calcite-type FeBO3, neutral iron vacancy (V_Fe), Fe-rich limit
functional: r2SCAN+U
formation energy: 9.17 eV

CoPt4 (#139), neutral platinum vacancy (V_Pt), Pt-rich limit
functional: r2SCAN
formation energy: 0.83 eV

Ca2InN (Cmcm), neutral In vacancy, In-rich
functional: PBEsol
formation energy: 1.28 eV

Y2Ti3O9 (#62), neutral oxygen vacancy (V_O), O-rich limit
functional: r2SCAN
formation energy: 5.16 eV

V4SiC3 (P63/mmc), neutral Si vacancy, Si-rich
functional: r2SCAN
formation energy: 0.27 eV

Rb3AuSn4 (#59), neutral tin vacancy (V_Sn), Sn-rich limit
functional: r2SCAN+rVV10
formation energy: 1.61 eV

U3Fe2Ge7 (Cmmm), neutral Fe vacancy, Fe-rich
functional: r2SCAN
formation energy: 0.19 eV

Er3Fe4Ge4 (Immm), neutral Fe vacancy, Fe-rich
functional: r2SCAN
formation energy: 0.56 eV